Simulation summary

Compound & Symmetry & Theory & Result \\
\hline
ZrPt$_9$Al$_2$ & P4/mmm & r2SCAN meta-GGA & interband ε2 (3 eV) 18; interband ε2 (5 eV) 8.6 \\
Sr3Pt4As4 & Immm & r2SCAN meta-GGA & interband ε2 (0.5 eV) 40; interband ε2 (0.75 eV) 28; interband ε2 (1 eV) 21; interband ε2 (1.25 eV) 24; interband ε2 (1.5 eV) 21; interband ε2 (2 eV) 12 \\
In$_8$GaBi$_2$ & C2/m & r2SCAN meta-GGA & interband ε2 (0.5 eV) 189; interband ε2 (0.75 eV) 112; interband ε2 (1 eV) 82; interband ε2 (1.25 eV) 58; interband ε2 (1.5 eV) 42; interband ε2 (2 eV) 25 \\
ScZrIrPt & F$\bar{4}$3m & r2SCAN meta-GGA & interband ε2 (0.5 eV) 103; interband ε2 (0.75 eV) 28; interband ε2 (1 eV) 17; interband ε2 (1.25 eV) 17; interband ε2 (1.5 eV) 16; interband ε2 (2 eV) 5.7 \\
YAuSi2 & Cmcm & r2SCAN meta-GGA & interband ε2 (3 eV) 16; interband ε2 (5 eV) 7.1 \\
Mg$_5$Pd & P4/mmm & r2SCAN meta-GGA & interband ε2 (0.5 eV) 64; interband ε2 (0.75 eV) 81; interband ε2 (1 eV) 47; interband ε2 (1.25 eV) 38; interband ε2 (1.5 eV) 35; interband ε2 (2 eV) 11 \\
Fe2RhAu & I4/mmm & r2SCAN meta-GGA & interband ε2 (0.5 eV) 41; interband ε2 (0.75 eV) 21; interband ε2 (1 eV) 14; interband ε2 (1.25 eV) 18; interband ε2 (1.5 eV) 30; interband ε2 (2 eV) 27 \\
Cu$_6$AlSn & P$\bar{6}$m2 & r2SCAN meta-GGA & interband ε2 (0.5 eV) 67; interband ε2 (0.75 eV) 18; interband ε2 (1 eV) 7.5; interband ε2 (1.25 eV) 4.2; interband ε2 (1.5 eV) 3.3; interband ε2 (2 eV) 3.8 \\
NiBO$_3$ & R$\bar{3}$c & r2SCAN+U & interband ε2 (0.5 eV) 23; interband ε2 (0.75 eV) 16; interband ε2 (1 eV) 11; interband ε2 (1.25 eV) 6.5; interband ε2 (1.5 eV) 4.0; interband ε2 (2 eV) 4.0 \\
Ca$_3$IrGa$_3$ & C2/m & r2SCAN meta-GGA & interband ε2 (3 eV) 7.2; interband ε2 (5 eV) 5.6 \\
Sr$_3$Au$_3$Sn$_2$ & Cmcm & r2SCAN meta-GGA & interband ε2 (0.5 eV) 54; interband ε2 (0.75 eV) 30; interband ε2 (1 eV) 20; interband ε2 (1.25 eV) 17; interband ε2 (1.5 eV) 16; interband ε2 (2 eV) 16 \\
Rh$_2$CuZn & C2/m & r2SCAN meta-GGA & interband ε2 (0.5 eV) 72; interband ε2 (0.75 eV) 51; interband ε2 (1 eV) 55; interband ε2 (1.25 eV) 43; interband ε2 (1.5 eV) 29; interband ε2 (2 eV) 20 \\
BaLa$_2$Mg$_2$In$_2$ & R$\bar{3}$m & r2SCAN meta-GGA & interband ε2 (0.5 eV) 28; interband ε2 (0.75 eV) 32; interband ε2 (1 eV) 32; interband ε2 (1.25 eV) 29; interband ε2 (1.5 eV) 31; interband ε2 (2 eV) 23 \\
MgIn$_4$Ga & C2/m & r2SCAN meta-GGA & interband ε2 (0.5 eV) 164; interband ε2 (0.75 eV) 123; interband ε2 (1 eV) 84; interband ε2 (1.25 eV) 54; interband ε2 (1.5 eV) 36; interband ε2 (2 eV) 15 \\
YPdSb$_2$ & P4/nmm & r2SCAN meta-GGA & interband ε2 (0.5 eV) 97; interband ε2 (0.75 eV) 48; interband ε2 (1 eV) 33; interband ε2 (1.25 eV) 24; interband ε2 (1.5 eV) 15; interband ε2 (2 eV) 9.2 \\
Pd2Au2In & C2/m & r2SCAN meta-GGA & interband ε2 (0.5 eV) 34; interband ε2 (0.75 eV) 10; interband ε2 (1 eV) 7.0; interband ε2 (1.25 eV) 8.2; interband ε2 (1.5 eV) 9.3; interband ε2 (2 eV) 11 \\